First-principles data

Compound & Symmetry & Method & Calculated energy band gap [eV] \\
\hline
Al$_{2}$YLuO$_{6}$ & R32, no. 155 & MS2 & 5.62 \\
ordered Sn$_{0.5}$Ge$_{0.5}$ & F222, no. 22 & r²SCAN & 0.00 \\